DFT results

Calculations on Cl on O's site in amorphous InGaZnO4 (at an O site originally bonded to Ga at 1.83 Å, Zn at 1.93 Å, Zn at 1.96 Å) with r2SCAN (remark: a learned potential made the glass; not checked against measurements; one site in one model; in a larger cell the conduction band may take its electrons; includes a lasting rearrangement of the glass) yield a (+1/-1) level's depth below the conduction band minimum of -1.26 eV.